Computed values

* near-interfacial oxygen vacancy in the SiO2/Si(110) system, 5.0 Å into the amorphous SiO2 from interface 1, total charge 0, reaction: Si-Si + a free H atom → Si• + H-Si, or a bridge of H: LC-ωPBE + transition-state theory with a kT/h prefactor (remark: one path at one site in one model; not checked against measurements) log10(k_f/s⁻¹) with zero-point energy correction at 125 °C -7.5, log10(k_f/s⁻¹) with zero-point energy correction at 400 °C 1.1, common logarithm of the zero-point-corrected back-reaction rate in s⁻¹ at 125 °C -25.5, common logarithm of the zero-point-corrected back-reaction rate in s⁻¹ at 400 °C -9.6
* a regular Si-O bond near the interface of SiO2 on Si0.75Ge0.25(001) strained to Si, 0.6 Å into the Si0.75Ge0.25 from interface 1, total charge 0, reaction: Si-O + NH3 → Si-NH2 + H-O: HSE06 + transition-state theory with a kT/h prefactor (remark: one path at one site in one model; the bonds that change differ from those named; not checked against measurements) log10(k_f/s⁻¹) with zero-point energy correction at 125 °C -7.3, log10(k_f/s⁻¹) with zero-point energy correction at 400 °C 1.2